Calculated properties

We ran r2SCAN+U on orthorhombic SrLaMnO$_{4}$ [No. 63] and found that its volume is 13.5 Å³/atom.
We ran r2SCAN meta-GGA on cubic PtBe$_{4}$Al [No. 216] and found that its volume is 9.9 Å³/atom.